| Compound | Symmetry | System | Functional | Remark | Isotropic ²⁷Al hyperfine coupling a [MHz] | Axial ²⁷Al hyperfine coupling b (A∥ = a + 2b) [MHz] |
|---|---|---|---|---|---|---|
| w-AlN | - | As_Al center, charge -1, spin 1/2, about Cs symmetry, nucleus: Al with 4 N at 1.89 to 1.90 Å, 2.81 Å from the atom with the most spin, mean of 2 alike | DD-PBE0 on HSE06 geometries | this charge is never the stable one; the isotropic part lacks core polarization | -2.06 | 1.98 |
| α-Al₂O₃ | R3̄c, No. 167 | Zn_Al center, charge +1, spin 1, about C3 symmetry, nucleus: Al with 6 O at 1.84 to 1.98 Å, 1.9 Å from the atom with the most spin, mean of 3 alike | r2SCAN on HSE06 geometries | the isotropic part lacks core polarization | -5.62 | 0.51 |